Calculations on C5FeO5 (C2/c) (P = 1.5 GPa) with HSE06+D3(BJ) yield a calculated band gap of 4.76 eV.
Calculations on Li3Ge (Fm-3m) with LDA+SOC yield a calculated band gap of 0.00 eV.